[r²SCAN] CsLa2AgSe4 (Cmcm): B_0 = 40 GPa
[r²SCAN] GaZn2PN4 (Pm, no. 6): B_0 = 195 GPa
[r²SCAN] ReAlGe (I4mm): B_0 = 207 GPa
[r²SCAN] Al31ZnIr32 (R3m, no. 160): B_0 = 247 GPa
[r²SCAN] Cu5LiNa4O6F2 (P21/m, no. 11): B_0 = 43 GPa
[r²SCAN] Li22Be10O21 (C2): B_0 = 103 GPa
[r²SCAN] Ga9Co10Mn (I4/m, no. 87): B_0 = 174 GPa
[r²SCAN] In2CdCsAs3 (P42/mmc, no. 131): B_0 = 43 GPa